DFT results

MgCoSb (F-43m, #216)
functional: MS1
E_form: -0.16 eV per atom

ordered Mg0.25Hg0.75O (I4/mmm, #139)
functional: DFT (PBEsol)
E_form: -0.82 eV per atom

AgRu (P3m1, #156)
functional: DFT-LDA
remark: doubtful: it includes the strain energy of another functional's geometry
E_form: 0.37 eV per atom

WLuMgCaO6 (Cm, #8)
functional: DFT-LDA
remark: doubtful: it includes the strain energy of another functional's geometry
E_form: -3.06 eV per atom

In4GaAsBi4 (R3m, #160)
functional: optB88-vdW
remark: doubtful: it includes the strain energy of another functional's geometry
E_form: 0.01 eV per atom

PtZr6Si2 (P-62m, #189)
functional: DFT (r2SCAN)
E_form: -0.76 eV per atom

AuAs (I4/mmm)
functional: DFT (r2SCAN)
E_form: 0.10 eV per atom

ScTlGeBr6 (P312)
functional: DFT (PBEsol)
E_form: -1.28 eV per atom

B3AlP3As (Amm2, #38)
functional: SevenNet-0 (machine-learned potential)
E_form: -0.18 eV per atom

TeAsCl (P3m1, #156)
functional: DFT-LDA
E_form: -0.44 eV per atom

SnPdAg2 (Amm2, #38)
functional: hybrid DFT (HSE06)
remark: doubtful: it includes the strain energy of another functional's geometry
E_form: -0.07 eV per atom

Al3In5 (Amm2)
functional: DFT (PBEsol)
E_form: 0.15 eV per atom